rutile VO2(001) slab, 4.2-Å-thick slab; revPBE; WF: 4.39 eV; vs lab value: VO2 (P21/c): work function 4.81 eV
CdAl5 (P2/m), (001) surface, 7.2 Å film; GGA-PBE; electronic DOS in a window of about ±0.2 eV centered on the Fermi energy: 0.465 states/eV per atom
ZrAsBr (P3m1), sheet, 1 layer; GGA-PBEsol (remark: doubtful); E_vac − E_CBM: 4.46 eV
C11b WSi2(001) slab, 3.9-Å-thick slab; GGA-PBE; surface energy σ: 2.38 J m-2
Mg4CdSe5 (Cm), neutral Cd-on-Mg antisite (site 3 of 4), 30-atom cell, from the pure elements; r2SCAN+rVV10 (remark: doubtful: it includes the strain energy of another functional's geometry); E_f: 1.47 eV
Sb2Te3 (Pnma); PBE+D3 (remark: doubtful); electron band mass: 0.10 m₀
RuNbO4 (Cmmm), point defect F(O) (next to 2 Nb and 1 Ru), substitution level 1/16; PW91 (remark: doubtful: it includes the strain energy of another functional's geometry); ΔE_sub: -0.54 eV
Sc3In2GaN6 (C2/m); GGA-PBE (remark: doubtful: it includes the strain energy of another functional's geometry); mixing energy relative to ScInN2 and ScGaN2 in the R-3m structure: 17.09 meV/atom
PdPtGe2 (Pmn21); GGA-PBEsol; electronic DOS in a window of about ±0.2 eV centered on the Fermi energy: 0.255 states/eV per atom
fcc Pt; GGA-PBE; electronic DOS in a window of about ±0.4 eV centered on the Fermi energy: 1.501 states/eV per atom
Mo2Se2TeS, point defect Ta(Mo) (next to 2 Mo, 2 S, 3 Se and 1 Te) in a sheet, substitution level 1/12; r2SCAN+rVV10; ΔE_sub: -0.57 eV
K2CdSiSe4(100) slab (I-4), 3.8-Å-thick slab; GGA-PBE; surface energy σ: 0.26 J m-2
MgAl (R-3m), (10-10) surface, 6.2 Å film; PBE+D3(BJ); WF: 3.93 eV
ordered Hf0.6Zr0.4C(010) slab (Immm), 4.6-Å-thick slab; SevenNet-l3i5 (machine-learned potential); surface energy σ: 1.66 J m-2
Ba2HF3 (R3m), (11-20) surface, 4.4 Å film; PBE0@PBE; E_vac − E_CBM: 0.44 eV
ordered Cd0.5Zn0.5O(010) slab (Pmc21), 12.1-Å-thick slab; LDA; E_vac − E_CBM: 5.46 eV
AuSn2(001) slab (I4/mmm), 12.9-Å-thick slab; LDA; surface energy σ: 0.39 J m-2
RhCo (R-3m); PET-OMat-S (machine-learned potential); average volume per atom: 12.7 Å^3/atom
alpha-quartz GeO2 (P3221), (0001) surface, 9.5 Å film; PBE0@PBE; E_vac − E_CBM: 3.69 eV
Janus PtSSe (P3m1), sheet, 2 layers; LDA (remark: doubtful); ionization energy: 5.90 eV
TiTaSi2 (Immm), +1% biaxial strain in the (010) plane, indexed on the ordered cell; GGA-PBE; electronic DOS in a window of about ±0.4 eV centered on the Fermi energy: 0.519 states/eV per atom
Al3AsP2 (Cmc21); PET-OMat-S (machine-learned potential); average volume per atom: 21.7 Å^3/atom
ordered Sn0.5Ge0.5O2(100) slab (P-421m), 4.6-Å-thick slab; r²SCAN; ionization energy: 8.80 eV
MgZnAl4O8 (F-43m); HSEsol; theoretical energy band gap: 6.28 eV